Simulation summary

Calculations on Pb3Cs2Te3Cl2 (I4/mmm) with r²SCAN+rVV10 yield a ρ of 6.10 g/cc, an E_hull (compound itself excluded from the hull) of 76 meV atom⁻¹ and a cohesive energy of 3.25 eV per atom. Calculations on magnesium aluminum germanide (MgAl2Ge2) (P-3m1) with r2SCAN meta-GGA yield a ρ of 3.77 g/cc, an E_hull (compound itself excluded from the hull) of -31 meV atom⁻¹ and a density of states at the Fermi energy of 0.08 per eV per atom.